Y2MoO5 [P4/m] / DFT-r2SCAN / theoretical bandgap 0.56 eV